K2Ba3Sr3 [R3m] was studied in LAK, where its DOS near E$_F$ (about ±0.4 eV) equals 1.403 states/eV per atom.
Hf4Se3Te5 [P3m1] was studied in PBE+D3(BJ), where its DOS near E$_F$ (about ±0.4 eV) equals 0.250 states/eV per atom.
Within LAK, TaSTe [I$\bar{4}$m2, No. 119] (remark: doubtful) is found to have a DOS near E$_F$ (about ±0.4 eV) of 0.632 states/eV per atom.
Within DFT (PBEsol), strontium aluminum silicide (SrAlSi) [P$\bar{6}$m2, No. 187] is found to have a DOS near E$_F$ (about ±0.4 eV) of 0.391 states/eV per atom.
$\mathrm{Mo_{Be}}$[0] (site 1 of 2) in C14 MoBe$_2$ (cell size N$_{atoms}$ = 36) was studied in DFT (PBEsol), where its DOS near E$_F$ (about ±0.4 eV) equals 0.311 states/eV per atom.
Within DFT-LDA, $\mathrm{V_{C}}$[0] in P-AlTi$_3$C (cell size N$_{atoms}$ = 40) is found to have a DOS near E$_F$ (about ±0.4 eV) of 0.777 states/eV per atom.
$\mathrm{V_{Sc}}$[0] in rock-salt scandium phosphide (cell size N$_{atoms}$ = 32) was studied in DFT (PBE), where its DOS near E$_F$ (about ±0.4 eV) equals 0.252 states/eV per atom.
Within r²SCAN+SOC, a neutral Hf-on-Rh antisite in HfRh3 [Pm-3m] (32-atom cell) is found to have a DOS near E$_F$ (about ±0.4 eV) of 0.774 states/eV per atom.